Calculated properties

Compound, Space group, Method, Result
BaSrTeS, R3m, r2SCAN and r2SCAN+rVV10, ordinary index of refraction n_o (E ⊥ c) 2.244; refractive index n_c (E ∥ c) 2.230
Se₂S, C2, DFT (r2SCAN), refractive index for light polarized along the b axis 2.489; index of refraction for a-polarized light 2.678; refractive index n_c (E ∥ c) 3.341
ScSbSe3, R3m, DFT (r2SCAN), ordinary index of refraction n_o (E ⊥ c) 3.715; refractive index n_c (E ∥ c) 2.985
Ta₉O₂₁(PO₄), I4̄, DFT (r2SCAN), ordinary index of refraction n_o (E ⊥ c) 2.123; refractive index n_c (E ∥ c) 2.091